When F* on Al-terminated Al$_{3}$Ta(110) with C preadsorbed at a coverage of 8.6 nm⁻² (cell cross-section 1.4 nm^2) is calculated with rev-vdW-DF2 (remark: the surface itself rearranges; the layer rearranges into a lower form than its reference; an adsorbed state may be short-lived; the layer has a lower arrangement that the search missed; may include a further rebuilding of the surface), the nearest surface Al distance from adsorbate F is 1.88 Å. We ran rev-vdW-DF2 on MoF$_{6}$ on Al-precovered Mo(110) (14.3 Al/nm²) (cell cross-section 1.12 nm^2) (remark: an adsorbed state may be short-lived) and found that its nearest surface Al distance from adsorbate F is 1.76 Å and its longest intra-adsorbate Mo-F bond length is 2.35 Å. When fluorine atom adsorbed on Al/Rh-terminated RhAl (110) with Al precoverage of 15.8 per nm² (cell cross-section 1.01 nm^2) is calculated with rev-vdW-DF2 (remark: the surface itself rearranges), the nearest surface Al distance from adsorbate F is 1.68 Å.